Calculated properties

| formula | space group | case | theory | minimum optical phonon frequency ω_min at the Γ point (imaginary modes negative) [cm⁻¹] |
|---|---|---|---|---|
| tetragonal MoZrCN | P4/mmm, no. 123 | - | PET-OMAD-S (machine-learned potential) | 61.48 |
| cubic K2InBiI6 | Fm-3m, no. 225 | - | PET-OMAD-S (machine-learned potential) | -55.23 |
| Sb2S3 (diantimony trisulfide) | - | 2D sheet, -0.5% equibiaxial in-plane strain | GGA-PBEsol | 56.31 |
| Al4PAs3 | P3m1 | - | SevenNet-0 (machine-learned potential) | 62.96 |
| hexagonal In2SeS | P63mc, no. 186 | - | PBE+D3(BJ) | 19.06 |
| tetragonal HfTaC2 | P4/mmm, no. 123 | at 5 gigapascals | GGA-PBE | 161.8 |
| tetragonal WTiGe2Si2 | P4mm, no. 99 | - | MACE-MPA-0 (machine-learned potential) | 91.41 |
| rhombohedral RhCu2Al2 | R3m, no. 160 | - | SevenNet-l3i5 (machine-learned potential) | 76.32 |